Calculated properties

* In3Ga3P2As4 in P3m1, +2.4% biaxial strain in the (11-20) plane: HSE theoretical energy band gap 0.43 eV